Compound	Case	Theory	Remark	Result
a-SiO2 (4.1 OH/nm²)	reaction O-H* + MoO2Cl2 → O-MoO2Cl* + HCl at a full inhibitor layer of phenylphosphonic acid (bound by PhPO3H2 + OH* → PC6H6O3* + H2O; 3.4 per nm²), less one molecule per cell,, 1.45 nm² cell, gas at 10 Pa	transition-state theory on optB88-vdW//r2SCAN+rVV10	not checked against measurements; one patch of a glass that a learned potential made; the slab has a lower form; with estimated vibrations	log10 of the site-normalised net rate (s⁻¹) at 250 °C, parallel reactions not considered -1.7; log10 of the site-normalised net rate (s⁻¹) at 400 °C, parallel reactions not considered -1.4; log10 of the site-normalised net rate (s⁻¹) at 550 °C, parallel reactions not considered -1.3
bare Ru(0001) slab	reaction Ru(tmm)(CO)3 → Ru(tmm)(CO)2* + CO* (Ru(tmm)(CO)3 = tricarbonyl(trimethylenemethane)ruthenium) at a full inhibitor layer of pinacolborane (bound by HBpin → BC6H12O2* + ½ H2; 2.5 per nm²), less one molecule per cell,, 1.57 nm² cell, gas at 10 Pa	transition-state theory on r2SCAN+rVV10	not checked against measurements; from a constrained structure, not a true saddle; the product can fall back, so it assumes a further step that takes 1 s; with estimated vibrations	log10 of the site-normalised net rate (s⁻¹) at 150 °C, parallel reactions not considered 1.4; log10 of the site-normalised net rate (s⁻¹) at 250 °C, parallel reactions not considered 1.2; log10 of the site-normalised net rate (s⁻¹) at 350 °C, parallel reactions not considered 1.0
bare Cu(111) slab	reaction [C4H9S]* + Cu(hfac)2 → hfac* + [C4H9S]Cu(hfac)* (Cu(hfac)2 = bis(hexafluoroacetylacetonato)copper) at a full inhibitor layer of butanethiol (bound by BuSH → C4H9S* + ½ H2; 6.1 per nm²), 1.48 nm² cell, gas at 10 Pa	transition-state theory on r2SCAN+rVV10	not checked against measurements; a higher saddle may lie on the way; a product has no bond to the surface, and might desorb; a surface atom is drawn up, over an unknown barrier; an inhibitor lifts off the surface, over an unknown barrier; from a constrained structure, not a true saddle; includes a rearrangement of the surface; the product can fall back, so it assumes a further step that takes 1 s; the top may be a constrained point on the way into the layer; with estimated vibrations	log10 of the site-normalised net rate (s⁻¹) at 150 °C, parallel reactions not considered -24.2; log10 of the site-normalised net rate (s⁻¹) at 250 °C, parallel reactions not considered -21.5; log10 of the site-normalised net rate (s⁻¹) at 350 °C, parallel reactions not considered -20.3
bare W(110) slab	reaction HfCp(NMe2)3 → C11H22HfN3* + H* (by C-H scission; HfCp(NMe2)3 = (cyclopentadienyl)tris(dimethylamido)hafnium) at a full inhibitor layer of aniline (bound by aniline → C6H6N* + ½ H2; 2.7 per nm²), less one molecule per cell,, 1.48 nm² cell, gas at 10 Pa	transition-state theory on r2SCAN+rVV10	not checked against measurements; an unconfirmed saddle; assumes that the H is carried off; its electronic state is in doubt; with estimated vibrations	log10 of the site-normalised net rate (s⁻¹) at 150 °C, parallel reactions not considered 4.1; log10 of the site-normalised net rate (s⁻¹) at 250 °C, parallel reactions not considered 3.8; log10 of the site-normalised net rate (s⁻¹) at 350 °C, parallel reactions not considered 2.3
hydroxylated monoclinic HfO2(-111), with 2.3 terminal OH and 2.3 bridging OH per nm²	reaction MoO2Cl2 → MoO2Cl* + Cl* at a full inhibitor layer of butanethiol (bound by BuSH + OH* → C4H9S* + H2O; 3.8 per nm²), 1.31 nm² cell, gas at 10 Pa	transition-state theory on optB88-vdW//r2SCAN+rVV10	not checked against measurements; from a constrained structure, not a true saddle; in the adsorbed product the ligand only bridges to the surface; the product can fall back, so it assumes a further step that takes 1 s; the top may be a constrained point on the way into the layer; the top of the way in, as none of the reaction's own was located; with estimated vibrations	log10 of the site-normalised net rate (s⁻¹) at 250 °C, parallel reactions not considered -2.6; log10 of the site-normalised net rate (s⁻¹) at 400 °C, parallel reactions not considered -5.0; log10 of the site-normalised net rate (s⁻¹) at 550 °C, parallel reactions not considered -6.4
bare TiN(100)	reaction MoO2Cl2 → MoO2Cl2* (between the inhibitors) at a full inhibitor layer of p-toluidine (bound by toluidine → C7H8N* + ½ H2; 5.6 per nm²), less one molecule per cell,, 1.78 nm² cell, gas at 10 Pa	transition-state theory on rev-vdW-DF2//r2SCAN+rVV10	not checked against measurements; from a constrained structure, not a true saddle; the top may be a constrained point on the way into the layer; with estimated vibrations	log10 of the site-normalised net rate (s⁻¹) at 250 °C, parallel reactions not considered -13.1; log10 of the site-normalised net rate (s⁻¹) at 400 °C, parallel reactions not considered -10.6; log10 of the site-normalised net rate (s⁻¹) at 550 °C, parallel reactions not considered -8.9
a-Al2O3 (7.2 OH/nm²)	reaction SiPh(OMe)3 → SiPh(OMe)2* + OMe* (with one of the surface's OH pulled off it and onto the Si, so that the unit has no bond to the surface; SiPh(OMe)3 = trimethoxy(phenyl)silane), 2.22 nm² cell, gas at 10 Pa	transition-state theory on ωB97M-V//r2SCAN+rVV10	r2SCAN+rVV10 missed its lab check on sticking probabilities; a higher saddle may lie on the way; a product has no bond to the surface, and might desorb; one patch of a glass that a learned potential made; the product can fall back, so it assumes a further step that takes 1 s; the slab has a lower form; with estimated vibrations	log10 of the site-normalised net rate (s⁻¹) at 150 °C, parallel reactions not considered -7.0; log10 of the site-normalised net rate (s⁻¹) at 250 °C, parallel reactions not considered -6.4; log10 of the site-normalised net rate (s⁻¹) at 350 °C, parallel reactions not considered -8.0; log10 of the site-normalised net rate (s⁻¹) at 450 °C, parallel reactions not considered -9.2
bare Mo(110) slab	reaction [CHO2]* + Mo(CO)6 → [CHO2]Mo(CO)5* + CO at a full inhibitor layer of HCOOH (bound by HCOOH → CHO2* + ½ H2; 7.2 per nm²), less one molecule per cell,, 1.54 nm² cell, gas at 10 Pa	transition-state theory on rev-vdW-DF2//r2SCAN+rVV10	not checked against measurements; with estimated vibrations	log10 of the site-normalised net rate (s⁻¹) at 150 °C, parallel reactions not considered -14.8; log10 of the site-normalised net rate (s⁻¹) at 250 °C, parallel reactions not considered -12.7; log10 of the site-normalised net rate (s⁻¹) at 350 °C, parallel reactions not considered -11.2
amorphous Si3N4, surface groups: 4.3 NH2/nm² + 4.3 NH/nm²	reaction [C5H7O2]* + Ru(cymene)(chd) → [C5H7O2]Ru(cymene)* + chd (Ru(cymene)(chd) = (1,3-cyclohexadiene)(p-cymene)ruthenium) at a full inhibitor layer of acetylacetone (enol) (bound by Hacac + NH2* → C5H7O2* + NH3; 3.4 per nm²), 1.16 nm² cell, gas at 10 Pa	transition-state theory on rev-vdW-DF2//r2SCAN+rVV10	not checked against measurements; its edge-sharing tetrahedra may be unusually reactive; no saddle was found; one patch of a glass that a learned potential made; the products lie above the transition state; the slab has a lower form; with estimated vibrations	log10 of the site-normalised net rate (s⁻¹) at 150 °C, parallel reactions not considered -22.8; log10 of the site-normalised net rate (s⁻¹) at 250 °C, parallel reactions not considered -18.1; log10 of the site-normalised net rate (s⁻¹) at 350 °C, parallel reactions not considered -15.0